Calculated properties

When AlSiP [Cm, #8] is calculated with r²SCAN, the mean electronic relative permittivity is 8.935 and the long-wavelength refractive index (mean over directions) is 2.989.

We ran BEEF-vdW on BiIn2Ni3 [P-6m2, #187] and found that its formation energy is -0.07 eV/atom.

We ran GGA-PBEsol on Si5C3Ge2 [I-4m2, #119] ((001) plane strained biaxially by -0.8%) and found that its lattice constant a is 3.305 Å, its lattice constant c is 25.06 Å, its density is 3.904 g/cm³, its mean distance to the nearest neighbour is 2.039 Å, its shortest distance from C to its first shell of neighbours is 1.929 Å and its longest distance from C to its first shell of neighbours is 1.947 Å.

We ran GGA-PBEsol on BiSbNb2O8 [P-1, #2] and found that its transverse speed of sound in a polycrystal is 2.630 km/s and its elastic Debye temperature is 364.8 K.

When vanadium(III) chloride (VCl3) [R-3c, #167] is calculated with r²SCAN, the lattice constant a is 6.032 Å, the lattice constant c is 16.21 Å, the density is 3.068 g/cm³, the mean distance to the nearest neighbour is 2.389 Å and the mean distance from V to its 6 nearest neighbours is 2.389 Å. Measurements on VCl3 (R-3) find a density of 2.82 g/cm³ (293 K, pyknometry).

We ran HSE on ordered Cd0.5Zn0.5S [Pmn21, #31] and found that its calculated band gap is 2.54 eV.

When AlNb [P21/m, #11] is calculated with MS-B86bl, the volume is 16.8 Å³/atom.

We ran r²SCAN on AlRu4Ge3 [Im-3m, #229] and found that its density is 10.02 g/cm³, its mean distance to the nearest neighbour is 2.595 Å, its lattice constant a is 5.992 Å, its mean distance from Al to its 8 nearest neighbours is 2.595 Å and its mean distance from Ge to its 8 nearest neighbours is 2.595 Å.

When PtIrMg4Si2 [P-6m2, #187] is calculated with GGA-PBEsol, the lowest optical phonon at the zone centre (negative if imaginary) is 79.62 cm⁻¹, the resistivity from phonons at 300 K (in the basal plane) is 5.630 μΩ cm, the electron-phonon coupling constant λ is 0.169 and the electrons' mean free path at 300 K is 25.00 nm.

When Ge3CO8 [C2, #5] is calculated with GGA-PBEsol, the volume is 15.2 Å³/atom.

When Zn2Cd4STe5 [P3m1, #156] is calculated with r²SCAN+D3(BJ), the calculated smallest direct gap is 0.604 eV.

We ran HSE on CrReB2 [Amm2, #38] (remark: without LO-TO splitting) and found that its highest zone-center phonon is 784 cm-1.

When 1T-hafnium disulfide is calculated with rVV10, the volume is 22.7 Å³/atom.

When AlPd3 [P4/mbm, #127] is calculated with SevenNet-l3i5 (machine-learned potential), the formation energy is -0.63 eV/atom.

We ran PET-OMat-S (machine-learned potential) on SrMgAu2 [P4/mmm] and found that its lowest optical phonon at the zone centre (negative if imaginary) is 49.16 cm⁻¹.

We ran r²SCAN on TaNbSi [Fmmm] and found that its density of states within about 0.2 eV of the Fermi level is 0.560 states/eV per atom, its Drude plasma energy (mean over directions) is 3.214 eV and its resistivity times mean free path, ρλ (mean over directions) is 19.87 10⁻¹⁶ Ω m².